{"compound": "K4La3CeTe8", "space_group": "R-3m", "method": "HSE06", "calculated band gap [eV]": 2.18}
{"compound": "Zr6CON2", "space_group": "R3", "method": "r2SCAN", "nearest neighbours (Zr–C) [Å]": 2.27, "nearest neighbours (Zr–N) [Å]": 2.27, "nearest neighbours (Zr–O) [Å]": 2.31}
{"compound": "C₇H₁₁NO₄S", "space_group": "P1̄", "method": "r²SCAN+rVV10", "quadrupole coupling size (S) [MHz]": 1.65, "highest NQR line (S) [MHz]": 0.921}
{"compound": "MgCuAg₂F₆", "space_group": "P2₁/c", "method": "r2SCAN", "density [g/cm³]": 5.72}
{"compound": "Bi₂ZnK₄", "space_group": "C222₁", "method": "r²SCAN with spin–orbit coupling", "valence spin splitting [meV]": 7, "valence spin splitting coefficient α [eV Å]": 0.12, "conduction spin splitting [meV]": 0.00}
{"compound": "RbBrCl₆", "space_group": "C2/m", "method": "r²SCAN+rVV10", "quadrupole coupling size (Br) [MHz]": 768, "highest NQR line (Br) [MHz]": 384}
{"compound": "Fe₆TaHf₅", "space_group": "Cmmm", "method": "r2SCAN", "states at Fermi level with spin-orbit coupling [per eV per atom]": 0.34, "cohesive energy with spin-orbit coupling [eV/atom]": 5.57}
{"compound": "CuLa₄Te₃", "space_group": "Cmmm", "method": "r²SCAN+rVV10", "magnetic moment [μB/atom]": 0.12}
{"compound": "Y₃La₃Si₄", "space_group": "Amm2", "method": "r2SCAN", "plasma frequency [eV]": 2.04, "rms Fermi velocity [×10⁵ m/s]": 2.40, "resistivity times mean free path [×10⁻¹⁶ Ω m²]": 30.9, "lowest plasma frequency [eV]": 1.78, "highest plasma frequency [eV]": 2.35, "resistivity times mean free path along best axis [×10⁻¹⁶ Ω m²]": 23.8}
{"compound": "Sm₇Li₈Ge₁₀", "space_group": "Cmmm", "method": "r2SCAN", "interband ε2 (0.5 eV)": 44, "interband ε2 (0.75 eV)": 22, "interband ε2 (1 eV)": 17, "interband ε2 (1.25 eV)": 15, "interband ε2 (1.5 eV)": 14, "interband ε2 (2 eV)": 17}
{"compound": "Ce₄OS₄Cl₂", "space_group": "Cmc2₁", "method": "r2SCAN", "nearest neighbours (Ce–O) [Å]": 2.33, "nearest neighbours (Ce–S) [Å]": 2.81, "nearest neighbours (Ce–Cl) [Å]": 2.90}
{"compound": "Zn₂Cu₃Ni₂", "space_group": "P1̄", "method": "r2SCAN", "absorption of a small sphere in water (400 to 700 nm) [μm²/μm³]": 20, "absorption of a small sphere in water (700 to 1350 nm) [μm²/μm³]": 4.9}